## Ga3AsSb2 (I-4m2)
PET-MAD-S 1.6 (machine-learned potential) results
volume: 26.8 Å³/atom

## LiCdNi2F7 (Imma)
PBE+U results
volume: 12.2 Å³/atom

## Zn2HfSnO6 (R3), -0.8% biaxial strain in the (11-20) plane
MACE-MPA-0 (machine-learned potential) results
volume: 11.8 Å³/atom

## CuPt-ordered In0.5Al0.5P (R3m), -4.5% biaxial strain in the (0001) plane
GGA-PBE results
volume: 22.0 Å³/atom